Calculated properties

Crystal & System & Functional & Remark & sum of net atomic Bader charges over the adsorbate [e] & Work-function difference between the surface with and without the adsorbate [eV] & Harmonic ν$_{max}$ of the adsorbate [cm^-1] \\
\hline
atomic Co adsorbed on Co/Si-terminated CoSi(100) precovered with 8.5 SiCl per nm² & 1.17 nm² cell & rev-vdW-DF2 & the layer rearranges into a higher form than its reference, and a lower one may exist; the search may have missed a lower arrangement of the layer & -0.84 & -0.05 & 322 \\